RPBE-D3(0) on r2SCAN+rVV10 geometries predicts that one F atom on free-standing graphene with a divacancy whose 4 rim atoms are replaced by N (remark: r2SCAN+rVV10 missed the one such barrier measured; partly strain, at r2SCAN+rVV10's lattice constant) has an energy relative to the free atom (at the transition state for passing through) of 0.50 eV, an energy relative to ½ F2 (at the transition state for passing through) of 1.48 eV and an energy relative to an adatom on the pristine sheet (at the transition state for passing through) of 2.03 eV.